DFT results

Mn4MoTi (F-43m) by MS-PBEl -> D(E) averaged from about 0.4 eV below to about 0.4 eV above E_F 1.304 states/eV per atom
Mg3Au4Sn (Im-3m), Ga substituting for Sn, 1 in 4 by HISS -> D(E) averaged from about 0.4 eV below to about 0.4 eV above E_F 0.230 states/eV per atom
Sn3AgNi3 (Cm) by r2SCAN -> closest atom–atom distance 2.530 Å
Pb2SBr2 (Cmcm) by rev-vdW-DF2 -> reciprocal of the direction-averaged inverse hole effective mass 0.845 mₑ
ZnPd4Ca2Ge3 (P-4m2), point defect In_Pd (site 1 of 3), 1 out of 16 by PET-OMAD-S (machine-learned potential) -> energy of substitution 1.09 eV
AgCuPd2Ni2 (P-1) by MVS -> D(E) averaged from about 0.4 eV below to about 0.4 eV above E_F 1.121 states/eV per atom, spin polarisation near the Fermi level -73.29 %, largest local magnetic moment (spin contribution) 0.764 μB
potassium nitrite (P21/c) by r2SCAN -> formation energy -0.98 eV atom⁻¹; vs measured: KNO2 (rhombic): formation enthalpy = -88.39 kcal/mol (298 K)
potassium trifluorostannate(II) (R-3) by PBEsol -> lowest ω_opt(Γ) (< 0 if imaginary) 85.92 cm-1